DFT results

Ca2YS3 (space group P-3m1), +1.5% uniaxial strain along [0001]
functional: PET-OMat-S (machine-learned potential)
min. optical phonon freq. at Γ (imag. as negative): 112.4 cm^-1

TaZr2SiC4 (space group No. 156), at 4.5 GPa
functional: PET-OMat-S (machine-learned potential)
min. optical phonon freq. at Γ (imag. as negative): 71.20 cm^-1

SrBi2Se6 (space group No. 162)
functional: MACE-MPA-0 (machine-learned potential)
min. optical phonon freq. at Γ (imag. as negative): -88.12 cm^-1

FePt2Ni (space group No. 123)
functional: SevenNet-l3i5 (machine-learned potential)
min. optical phonon freq. at Γ (imag. as negative): 79.14 cm^-1

Mg2Cd2ZnTe5 (space group No. 44)
functional: PBEsol
min. optical phonon freq. at Γ (imag. as negative): 28.04 cm^-1

BiAsSe (space group No. 12), at 1 GPa
functional: BEEF-vdW
min. optical phonon freq. at Γ (imag. as negative): -29.68 cm^-1

Pd3Si2 (space group No. 166), -1.2% biaxial strain parallel to (0001)
functional: r2SCAN
min. optical phonon freq. at Γ (imag. as negative): 59.47 cm^-1

LiAu2BiCl6 (space group R-3)
functional: SevenNet-0+D3(BJ) (machine-learned potential)
min. optical phonon freq. at Γ (imag. as negative): -37.81 cm^-1